Simulation summary

1. aluminium arsenide, Mn dopant on an Al site: HSE06 hybrid DFT shortest Mn–As bond length, q = +1 2.49 Å, manganese displacement from the lattice site in the +1 charge state 0.01 Å, shortest Mn–As bond length, q = 0 2.49 Å, manganese displacement from the lattice site in the 0 charge state 0.02 Å, shortest Mn–As bond length, q = -1 2.51 Å, manganese displacement from the lattice site in the -1 charge state 0.02 Å